{"compound": "ferroelectric orthorhombic HfO2", "system": "V_{O}–Sc_{Hf} center, in its lowest form at each charge", "method": "r²SCAN", "remark": "not checked against measurements", "ΔV_rel (q = -1, E_F = E_V) [Å^3]": -1.5, "relaxation volume of the defect with charge -1, electron chemical potential at the CBM [Å^3]": -3.3, "strain derivative of the defect formation energy, dE_f/dε, for biaxial tension in the (001) plane, q = -1, E_F at the VBM [meV/%]": 11, "slope of defect formation energy vs. tensile strain, uniaxial stress along [100], charge -1, Fermi level at the valence band edge [meV/%]": 27}
{"compound": "Al(CH3)3* ⟶ Al(CH3)2* + CH3* on Al/Ni-terminated NiAl(110) with a Cp areal density of 3.7 per nm²", "system": "1.64 nm² cell", "method": "harmonic transition-state theory on rev-vdW-DF2", "remark": "this method missed its lab check on clean surfaces' barriers; an adsorbed state may be short-lived; the barrier may be too high, as the path starts above the reactants' lowest state; the saddle has no imaginary mode on a rigid slab; the saddle is mainly another motion than the bond's breaking", "300 °C reverse rate constant per site at unit coverages, log10(k/s⁻¹)": 3.1}
{"compound": "CCHCHCCO* dissociation into CCHCHC* and CO* on Pt(111)", "method": "rev-vdW-DF2", "length of the breaking C-C bond at the TS [Å]": 1.92, "TS imaginary mode frequency with a frozen slab (absolute value) [cm⁻¹]": 406, "net adsorbate charge at the transition state from Bader analysis [e]": -0.37, "ΔE_ZPE‡ for the forward reaction [eV]": -0.05}
{"compound": "cubic Y2O3", "space_group": "Ia-3", "system": "N_{O}–Al_{Y} center, charge +2, spin 1/2, on the Y site with 6 O at a mean 2.28 Å, about C1 symmetry, nucleus: Al with 3 O at 1.78 to 1.81 Å and 1 N at 1.92 Å, part of the defect, 1.92 Å from the atom with the most spin", "method": "r²SCAN on HSE06 geometries", "remark": "the sign means little, as η is near 1", "quadrupole coupling constant C_Q(²⁷Al) [MHz]": -5.80}
{"compound": "amorphous SiO2 surface with 4.1 OH groups per nm²", "system": "band of the antisymmetric C-H stretch of CH3 bonded to O (6 modes per cell) at the reacting site after the step O-H* + Si(nPr)(OMe)3 → O-Si(OMe)3* + C3H8, 1.5 nm² cell", "method": "rev-vdW-DF2", "remark": "not checked against measurements; one small patch, and a learned potential made the glass; the product may have lower forms", "IR band intensity per simulation cell (electric field along the surface normal) [km/mol]": 29}
{"compound": "(0001) face of beta-Si3N4 carrying 6.0 NH2 and 6.0 NH groups per square nanometer", "system": "etch step (*N)2(*NH)Si(CF3) + HF(g) → (*N)2SiF(CF3) + *NH2 (HF breaking the Si-N back bond (to *NH)), 1.50 nm² cell", "method": "HSE06-D3(BJ)//r²SCAN+rVV10", "remark": "r2SCAN+rVV10 missed its lab check on barriers; a higher saddle may lie on the way; the path runs on past a lower adduct", "ΔE‡ relative to the adsorbed reactants [eV]": 2.14}
{"compound": "β-Ga2O3", "space_group": "C2/m", "system": "Sn_{Ga}–Ca_{Ga} center, charge 0, on the Ga site with 6 O at 1.94 to 2.07 Å, atom: Sn with 6 O at 2.02 to 2.12 Å, part of the defect", "method": "PBEsol ΔSCF on r²SCAN geometries", "remark": "such values missed their lab check, which had only other elements", "Sn 3d core-level binding energy shift relative to substitutional Sn on the Ga site in charge state +1 [eV]": -0.40}
{"compound": "SiH3 on NiSi2(111) with Si termination and an Cl precoverage of 7.8 per nm²", "system": "1.15 nm² cell", "method": "optB88-vdW//rev-vdW-DF2", "remark": "the same calculation in rev-vdW-DF2 missed its lab check on clean surfaces; the surface itself rearranges; the layer rearranges into a higher form than its reference, and a lower one may exist", "formation energy (reference species: SiH4(g), H2(g)) [eV]": 0.73, "change in adsorbate binding energy from the clean surface (positive = weakened, negative = strengthened) [eV]": 1.40}
{"compound": "SiO2 on strained Si0.5Ge0.5(001), lattice-matched in-plane to Si", "system": "Si dangling bond (backed by two Si and one Ge, a model of the Pb1 centre) near the interface, 1.0 Å into the Si0.5Ge0.5 from interface 1, total charge 0, reaction: Si• + HF → Si-F + H", "method": "r²SCAN+rVV10", "remark": "one path at one site in one model; not checked against measurements", "ΔE(∞), reactants and products each at infinite separation [eV]": 0.43}
{"compound": "Ga-Zn-O in the amorphous phase (Ga:Zn at. ratio 1:2)", "system": "O atom (neighbours Zn at 1.90 Å (which has 4 O), Zn at 1.96 Å (4 O), Zn at 2.03 Å (3 O), Zn at 2.20 Å (4 O); 2.67 Å from the defect) at an O vacancy with one H 2.8 Å away (charge -1; as H on metal; the missing O was bonded to 3 Ga; the metals nearest to the vacant site are Ga at 1.5 Å, Ga at 1.6 Å, Ga at 2.5 Å, Zn at 3.3 Å and Zn at 3.7 Å)", "method": "HSE06 on r²SCAN geometries", "remark": "such values missed their lab check; a learned potential made the glass; metals trap two of the electrons, and in HSE06 such forms are almost never as stable as charge +1; the sign means little, as η is near 1", "nuclear quadrupole coupling constant C_Q of ¹⁷O [MHz]": 2.04, "electric-field-gradient (EFG) asymmetry η": 0.94}
{"compound": "COOH on Ir(100)", "method": "rev-vdW-DF2", "remark": "this method missed its lab check", "ΔE_f (vs. H2O(g), CH4(g), H2(g)) [eV]": 0.81}
{"compound": "O interstitial at SiO2/4H-SiC interfaces on the two polar faces", "system": "0.3 Å into the 4H-SiC from interface 1, the Si face, (0001), of 4H-SiC against SiO2, bonded to 1 C + 1 Si at charge 0, bonded to 4 Si at charge -2, Fermi level at the VBM of 4H-SiC, against O2 molecules", "method": "r²SCAN", "remark": "one site in one model; not checked against measurements", "defect formation energy in charge state 0 [eV]": -0.77}
{"compound": "4H-SiC", "system": "Cl_{C}–C_{Si} center, on the hexagonal site of C and the quasi-cubic site of Si, net spin 0 μB at charge +3 and 1 μB at charge +2, in a metastable form at charge +2", "method": "HISS", "remark": "such barriers missed their lab check, and real ones can be far lower", "classical hole capture barrier at charge +2 from the configuration coordinate diagram [eV]": 0.27, "ΔE_b for h⁺ capture (Marcus), initial charge state +2 [eV]": 0.31}
{"compound": "bare (0001)-oriented cobalt surface", "system": "surface Co atom (bonded to 9 Co, and to Zn of the adsorbate; level with the adsorbate-free surface's top heavy atom; one of 3 alike) beside reacted ZnMe2 (split into CH3Zn (on Co) and CH3 (on Co)), coverage 1.19 per nm²", "method": "r²SCAN on r²SCAN+rVV10 geometries", "remark": "other products may be lower", "ground-state Bader charge of Co [e]": -0.09, "final-state Bader charge of Co, including the core-hole charge [e]": -0.17, "local spin moment m_s(Co) in the ground state [Bohr magnetons]": 1.79, "site-resolved Co spin moment after core-hole creation [Bohr magnetons]": 0.47}
{"compound": "C", "space_group": "Fd-3m", "system": "Ag on C's site, charge -1, spin 1, about C3v symmetry, nucleus: C with 4 C at 1.52 to 1.55 Å, 3.93 Å from the atom with the most spin, mean of 6 alike", "method": "HSE", "¹³C isotropic hyperfine parameter a_iso [MHz]": 17.5, "dipolar part of the ¹³C hyperfine interaction, (A∥ − A_iso)/2 [MHz]": 1.89, "site spin magnetisation (Voronoi-cell integration) [electrons]": 0.030, "s contribution to the site's PAW-sphere spin magnetisation [electrons]": 0.005, "p contribution to the site's PAW-sphere spin magnetisation [electrons]": 0.018}
{"compound": "ZnGaInO4", "system": "knocked-on oxygen atom, layered, Ga/Zn-ordered structure, axes b < a < c, bonded to 3 In and 1 Zn, 182-atom cell at 0 K, kicked about 3° off [010], 43° from pointing at a bonded neighbour, on a line that passes 0.2 Å from the O atom 3.3 Å ahead, one trajectory after a recoil of 14.3 eV", "method": "r²SCAN molecular dynamics", "remark": "may be off, as a trajectory didn't conserve energy well", "recoil atom kinetic energy after 313.12 fs [eV]": 0.07, "recoil atom kinetic energy after 470.62 fs [eV]": 0.01}